Task: estimate the rev-vdW-DF2 result for gaseous Ti(C4H10Se)2Cl4 (C4H10Se has SMILES CC[Se]CC) (from the crystal with space group P21/c, 4 formula units per primitive cell).
Answer: smallest harmonic vibrational wavenumber ν̃_min 12 1/cm

Q: What does rev-vdW-DF2 give for gaseous Cu3(C5HF6N2)3 (C5HF6N2 has SMILES FC(F)(F)c1cc(C(F)(F)F)[n-]n1) (from the crystal with space group P-1, 2 formula units per primitive cell)?
A: The smallest harmonic vibrational wavenumber ν̃_min is 9 1/cm.

Q: What does rev-vdW-DF2 give for gaseous Sn(C6H11S)4 (C6H11S has SMILES [S-]C1CCCCC1) (of the crystal in space group P42/n, Z = 2 (primitive cell))?
A: The smallest harmonic vibrational wavenumber ν̃_min is 11 1/cm.

Task: estimate the rev-vdW-DF2 result for gaseous Ti(C7H7)(C5H4Me) (C7H7 has SMILES C1=CC=C[CH-]C=C1) (from the crystal with space group P21/c, Z = 4 per primitive cell, hypothetical packing taken from the Zr analogue).
Answer: smallest harmonic vibrational wavenumber ν̃_min 5 1/cm

Q: What does rev-vdW-DF2 give for gaseous ZnC7H15NS2, the monomer of Zn2(S2CNEt2)2(Et)2 (of the crystal in space group P21/c, Z = 2 (primitive cell))?
A: The smallest harmonic vibrational wavenumber ν̃_min is 17 1/cm.